Computed values

r2SCAN+rVV10 predicts that NiAs-type MgTe (P63/mmc) has a ρ_calc of 4.85 g/cm³ and a cohesion energy of 3.17 eV atom⁻¹. When MgTe (phase not stated) is measured, the cohesive energy is 571 kJ/mol (heats of formation). When MgTe (wurtzite, P63mc) is measured, the density is 3.85 g/cm³. HSE06 predicts that Ca2Bi2Te5 (P-3m1) has a theoretical bandgap of 1.31 eV. r2SCAN+rVV10 predicts that Th2BiTe (P4/mmm) has a ρ_calc of 11.32 g/cm³, a cohesion energy of 5.38 eV atom⁻¹ and a Fermi-level density of states of 0.63 per eV per atom. r2SCAN predicts that the orthorhombic MgNbB4(0 3 1) surface (Pmmm, No. 47) has a surface formation energy of 2.65 J m-2. PBEsol predicts that tetragonal LaAg4Cd8 (I4/mcm, No. 140) has a compression modulus of 76 GPa. r2SCAN predicts that ThTc2 (P63/mmc) (no spin) has a shear elastic modulus of 10.8 GPa and a Young's modulus of 31.7 GPa. PBEsol predicts that tetragonal ErYSe2 (P4/mmm, No. 123) has a ρ(300 K) for 8 nm × 8 nm wire of 37.0 uOhm cm. r2SCANh gives Be2Ti3O8 (C2/m) (remark: without LO-TO splitting) a highest-frequency Γ mode without LO–TO splitting of 750 1/cm. r2SCAN+rVV10 gives monoclinic Sn4PS2Cl (C2, No. 5) a ρ_calc of 4.93 g/cm³, a decomposition energy (negative if stable) of 101 meV per atom and a cohesion energy of 3.51 eV atom⁻¹. r2SCAN+rVV10 predicts that orthorhombic calcium orthoplumbate (Pbam, No. 55) (temperature: 300) has a lattice thermal conductivity along the c axis at 300 K (BTE, r2SCAN) of 12.74 W/(m K). r2SCAN+rVV10 gives orthorhombic SrBeI4 (Pnma, No. 62) a formation enthalpy of -1.25 eV atom⁻¹. r2SCAN+U, with HSE06's ε∞ gives orthorhombic CaMoO3 a static ε_r of 23.1. r2SCAN+rVV10 predicts that Rb2ZnSnTe4 (C2/c) has a shear elastic modulus of 7 GPa and a Young's modulus of 19 GPa. PBEsol, with HSE06's band energies predicts that tetragonal BeSiSb2 (I-42d, No. 122) (carriers: holes) has an acoustic-phonon contribution to the hole resistivity, to the nearest 5% of 30 % and a HSE06 valence-band density-of-states mass of 0.40 m_0. r2SCAN+rVV10 predicts that Sc2HfB6 (R-3m) has an atomic volume of 9.9 Å³ per atom. r2SCAN+rVV10 predicts that the monoclinic HgZn2Be7Te10(1 0 -3) surface (C2, No. 5) has a valence band maximum below the vacuum level of 5.49 eV. r2SCAN gives the cubic TlIn2S4(2 1 0) surface (Fd-3m, No. 227) a surface formation energy of 0.25 J m-2. r2SCAN predicts that orthorhombic HgTa2O6 (Pnma, No. 62) has a shear elastic modulus of 52.8 GPa and a Young's modulus of 136 GPa. a learned potential predicts that orthorhombic Lu3SiSe2 (Immm, No. 71) (pair: Se Si) has a minimum ΔE_swap for one atom pair (MLIP energies and geometries, no DFT relaxation) of 0.40 eV and a machine-learned potential energy difference, lowest competing ordering minus the given structure, in cells relaxed by that potential and not by DFT (smallest cells, or any size if clearly below that structure) of 41 meV per atom. r2SCAN predicts that monoclinic Ag4CdP12 (P2_1/c, No. 14) has a shear elastic modulus of 29 GPa and a Young's modulus of 76 GPa. r2SCAN gives cubic Gd3ScO (Pm-3m, No. 221) a shear elastic modulus of 35 GPa and a Young's modulus of 89 GPa. r2SCAN+rVV10 predicts that the monoclinic NaLiMgSiS4(0 1 1) surface (Pc, No. 7) has a surface formation energy of 0.56 J m-2. r2SCAN+rVV10 gives the hexagonal CsBiO3(10-10) surface (P6_3/mmc, No. 194) a valence band maximum below the vacuum level of 5.71 eV. r2SCAN gives the tetragonal Co5Ge2B(1 1 2) surface (I4/mcm, No. 140) a surface formation energy of 1.63 J m-2. HSE06 gives triclinic titanium niobate (P1, No. 1) a theoretical lowest direct bandgap of 3.71 eV, a theoretical E_gap with SO coupling of 3.70 eV, a ρ_calc of 4.35 g/cm³ and a decomposition energy (negative if stable) of 4 meV per atom. Experimentally, TiNb2O7 (monoclinic, C2/m) has a density of 4.34 g/cm³. HSE06 predicts that orthorhombic CdGe2Se (Pmm2, No. 25) has a magnetic moment of 0.00 μB per atom. r2SCAN+rVV10 gives rhombohedral Ca3Y2Te3Se2 (R3m, No. 160) a formation enthalpy of -1.95 eV atom⁻¹. r2SCAN gives hexagonal La2NbRh3Be12 (P6/mmm, No. 191) a room-temperature resistivity of 28.8 uOhm cm. strained cells' levels (r2SCAN, without spin-orbit coupling) gives alpha-germanium monoselenide (Pnma, No. 62) (temperature: 600, bands: hse06, carriers: electrons, doping: 19) an electron deformation potential of 4.9 eV. HSE06 gives α-niobium(IV) oxide (I4_1/a, No. 88) a theoretical lowest direct bandgap of 1.64 eV. r2SCAN gives hexagonal Pt2GaSn (P6_3/mmc, No. 194) a magnetic moment of 0.00 μB per atom. r2SCAN predicts that the triclinic MgZr7O15(1 1 -3) surface (P-1, No. 2) has a valence band maximum below the vacuum level of 6.80 eV.